DFT results

Pa2N3Cl (C2/m, no. 12) was studied in r2SCAN+rVV10 shifted to the HSE06 gap, where its refractive index along the a axis at 589 nm equals 2.60, its RI at 589 nm (along c) equals 2.91 and its b-axis refractive index at 589 nm equals 2.92.
BaCoF4 (Cc) was studied in r2SCAN+U shifted to the HSE06 gap, where its refractive index in the long-wavelength limit equals 1.55, its electronic part of the relative permittivity (εel) equals 2.39, its 589 nm refractive index equals 1.56, its static electronic birefringence equals 0.023, its optical anisotropy Δn (589 nm) equals 0.024 and its Abbe number Vd equals 77.